| Crystal | Space group | Theory | Result |
|---|---|---|---|
| Sc₃GaTe₂ | C2/m, No. 12 | r2SCAN | bulk modulus B 64 GPa |
| TaV₂Mo₃ | P4/mmm, No. 123 | r2SCAN | Ta 5d PDOS at E_F (states/eV/Ta atom) 0.39; V 3d PDOS at E_F (states/eV/V atom) 0.62; Mo 4d PDOS at E_F (states/eV/Mo atom) 0.53 |
| CuFeIBr₃ | P1, No. 1 | r2SCAN+U+rVV10 | principal component of the electric field gradient at the copper site -1.04 ×10²¹ V/m²; EFG asymmetry parameter η at the Cu site 0.24; modulus of the copper nuclear quadrupole coupling e²Qq/h 5.55 MHz; position of the highest-frequency peak in the copper NQR spectrum 2.80 MHz; principal component of the electric field gradient at the iron site 1.32 ×10²¹ V/m²; EFG asymmetry parameter η at the Fe site 0.14 |
| Y₄SnTe₂Se | P2/m, No. 10 | r2SCAN+rVV10 | 5s orbital population per Te atom (occupied states) 1.6; centre of gravity of the occupied Te 5s states with respect to the Fermi energy -12.67 eV; 5p orbital population per Te atom (occupied states) 4.6; centre of gravity of the occupied Te 5p states with respect to the Fermi energy -4.31 eV; 4p orbital population per Se atom (occupied states) 4.6; centre of gravity of the occupied Se 4p states with respect to the Fermi energy -5.03 eV |
| YbUPo₄ | Imm2, No. 44 | r2SCAN+rVV10 | magnetic moment 0.0 μB/atom |
| K3NpO2F5 | I41/amd | r2SCAN | theoretical density 4.21 g/cm³ |
| Sc2InGa2 | P4/mbm | r2SCAN | 3d orbital population per Sc atom (occupied states) 1.8; centre of gravity of the occupied Sc 3d states with respect to the Fermi energy -1.56 eV; 5s orbital population per In atom (occupied states) 1.0; centre of gravity of the occupied In 5s states with respect to the Fermi energy -6.38 eV; 5p orbital population per In atom (occupied states) 2.3; centre of gravity of the occupied In 5p states with respect to the Fermi energy -3.14 eV |
| TlCu₄S₃ | P4/mmm, No. 123 | r2SCAN | C_abs/V of a small sphere in water (400–700 nm) 8.1 μm²/μm³; C_abs/V of a small sphere in water (700–1350 nm) 4.8 μm²/μm³ |